Simulation summary

Formula & Space group & System & Functional & Remark & Result \\
\hline
O vacancy near the interface of monoclinic ZrO$_{2}$ with its (001) face on amorphous SiO$_{2}$ & - & 5.9 Å into the monoclinic ZrO2 from interface 1, at a site bonded to 3 Zr, Fermi level at the VBM of monoclinic ZrO2, against O2 molecules & DFT (r2SCAN) & one site in one model; not checked against measurements & formation energy of the +2 charge state 0.39 eV; formation energy of the +1 charge state 3.21 eV; formation energy of the 0 charge state 6.57 eV; formation energy of the -1 charge state 10.79 eV; formation energy of the -2 charge state 15.19 eV \\
a-HfO$_{2}$ (6.7 OH/nm²) & - & reaction O-H* + Ru(EtCp)2 → O-Ru(EtCp)* + EtCpH (Ru(EtCp)2 = bis(ethylcyclopentadienyl)ruthenium) at a full inhibitor layer of acetic acid (bound by AcOH + OH* → C2H3O2* + H2O; 6.7 per nm²), less one molecule per cell,, cell footprint 1.19 nm², gas pressure set to 10 Pa & transition-state theory on rev-vdW-DF2//r²SCAN+rVV10 & not checked against measurements; a surface atom is drawn up, over an unknown barrier; one patch of a glass that a learned potential made; other bonds change too; with estimated vibrations & E$_{A}$ (Arrhenius) for volatile product desorption at 250 °C 1.00 eV; log10 of the desorption rate constant of the gaseous product in s⁻¹ at 250 °C 9.1 \\
wurtzite BeO & - & carbon atom occupying a beryllium lattice site (C$_{Be}$) & r²SCAN with HSE06 band edges & such peaks were too low in GaN & PL peak position for radiative hole capture by the 0 charge state 2.22 eV \\
Si–N scission by H2O (aq, H$_{3}$PO$_{4}$-assisted) at corner Si(NH$_{2}$)-NH of cage Si$_{4}$(NH)$_{6}$ (Si3N4 cluster model, H at other corners) & - & 3 additional explicit water molecules, 1 M etchant, associative mechanism & r²SCAN-D4/SMD//B3LYP-D4 & this method missed its lab check & Gibbs free energy of the reactant complex relative to the separated reactants at 25 °C -9.5 kJ mol⁻¹; relative Gibbs energy of TS1 (Si-O formation, 25 °C, separated reactants taken as zero) 6.5 kJ mol⁻¹; Gibbs energy of the addition intermediate at 25 °C measured from the isolated reactants -10.9 kJ mol⁻¹; G(TS2) − G(separated reactants) for Si–N bond breaking with H transfer at 25 °C -10.5 kJ mol⁻¹; ΔG(separated reactants → product complex) at 25 °C -115.6 kJ mol⁻¹ \\
wurtzite AlN & - & boron atom occupying an aluminum lattice site adjacent to the aluminum vacancy (B$_{Al}$–V$_{Al}$), charge -3, atom: N with 3 Al at 1.78 to 1.79 Å, 2.1 Å from the defect & DFT (r2SCAN) & - & ground-state Bader charge of N -2.32 e; Bader charge difference Δq of N (defective minus pristine crystal) 0.08 e \\
a single Mo adatom on Ta(110) under 3% of biaxial compression & - & - & transition-state theory on RPBE with r²SCAN+rVV10's prefactor & not checked against measurements & site-to-site jump frequency per path along the easiest direction at 25 °C 1000 s⁻¹; site-to-site jump frequency per path along the easiest direction at 100 °C 82000 s⁻¹; site-to-site jump frequency per path along the easiest direction at 250 °C 1.2e+07 s⁻¹; site-to-site jump frequency per path along the easiest direction at 400 °C 1.9e+08 s⁻¹ \\
an adlayer of NO on Ni/Si-terminated NiSi(111) & - & 1.16 nm² cell & optB88-vdW//rev-vdW-DF2 & not checked against measurements; the surface itself rearranges; at best metastable in rev-vdW-DF2 & E$_{ads}$ per adsorbate at 10.4 nm⁻² (average, negative = bound) -1.88 eV \\
substitutional Sn on an Ga site with added H near the amorphous HfO$_{2}$/amorphous InGa$_{3}$Zn$_{2}$O$_{8}$ interface & - & d$_{int}$ = 6.3 Å (in a-InGa$_{3}$Zn$_{2}$O$_{8}$, from interface #1) & hybrid DFT (HSE06) & one site in one model; shallow levels aren't counted & charge state stable throughout the band gap of amorphous InGa$_{3}$Zn$_{2}$O$_{8}$ 2 e \\
fluorinated wurtzite ZnO(10-10), with 11.9 F per nm² & - & O atom (in ClMoO2; bonded to Mo, and to Zn of the surface) of reacted MoO2Cl2 (split into ClMoO2 (on F, O and Zn) and Cl (on Zn)), adsorption density 0.75 nm⁻² & r²SCAN ΔSCF on r²SCAN+rVV10 geometries & its lab check passed, but had no case like this; the surface is metastable, as it has a lower form; other products may be lower & O 1s CLS in the initial-state approximation, relative to the substrate peak 0.64 eV \\
(CH$_{3}$)$_{3}$CN* + O* → CH$_{3}$C(CH$_{2}$)(CH$_{3}$)N* + OH* step on the (111) surface of Mo & - & - & rev-vdW-DF2 & - & d$_{TS}$(C-H), breaking bond 1.48 Å; d$_{TS}$(H-O), forming bond 1.25 Å; absolute value of the transition-state imaginary frequency, frozen slab 1436 cm-1; net charge on the adsorbate at the saddle point (Bader partitioning) -2.02 e; ΔZPE‡ (forward) -0.17 eV \\
ordered In$_{0.125}$Al$_{0.875}$N & Cm, #8 & silicon atom occupying a nitrogen lattice site (Si$_{N}$), ordered alloy, Wyckoff position 2a, coordinated by 4 Al at an average distance of 1.94 Å & DFT (r2SCAN) & - & d$_{min}$(Si–Al), q = -1 2.24 Å; distance of the Si atom from the lattice site, charge -1 0.06 Å \\
Pd & Fm$\bar{3}$m, #225 & carbon interstitial (C$_{i}$), lowest-energy site, C coordinated by 6 Pd, relative to C in diamond & RPBE on rescaled r²SCAN geometries & the same calculation in r2SCAN missed its lab check on heats of solution; run without spin, though r2SCAN would give the crystal moments & E$_{sol}$ (no ZPE) 0.39 eV \\